## trigonal Sc2GaF9 (P-3m1)
r2SCAN shifted to the HSE06 gap results
direct absorption onset at α = 1 μm⁻¹: 9.26 eV
theoretical absorption onset energy minus bandgap: 0.18 eV
direct absorption onset at α = 10 μm⁻¹: 9.46 eV
direct contribution to the absorption coefficient at 589 nm: 0.00 per μm
photovoltaic efficiency limit of a 0.5 μm film from direct optical transitions: 0.0 %